1. CuPt2RhO6 [C2/m]: r2SCAN+U density 7.65 g/cm^3, energy relative to the most stable decomposition products 131 meV/atom
2. triclinic Sb4O4BrF3 [P-1]: r2SCAN+rVV10 density 5.33 g/cm^3, energy relative to the most stable decomposition products 20 meV/atom, cohesive energy (E_coh) 3.95 eV per atom
3. trigonal Li2Ag4Te3 [P3m1]: r2SCAN+D4 density 6.38 g/cm^3, energy relative to the most stable decomposition products 33 meV/atom
4. monoclinic lanthanum tantalate [C2/c]: r2SCAN density 7.70 g/cm^3, energy relative to the most stable decomposition products 19 meV/atom, cohesive energy (E_coh) 7.38 eV per atom
5. trigonal KMoO2F [P3_121]: LDA density 5.00 g/cm^3, energy relative to the most stable decomposition products 98 meV/atom, Fermi-level density of states 0.43 per eV per atom
6. Li3UO3N [C2/m]: r2SCAN density 5.93 g/cm^3, cohesive energy (E_coh) 5.27 eV per atom
7. KCdBr3 [R-3]: r2SCAN density 3.84 g/cm^3, energy relative to the most stable decomposition products 35 meV/atom, cohesive energy (E_coh) 2.60 eV per atom
8. Rb2CuNbTe4 [Fddd]: r2SCAN+rVV10 density 4.84 g/cm^3, energy relative to the most stable decomposition products 4 meV/atom, cohesive energy (E_coh) 3.59 eV per atom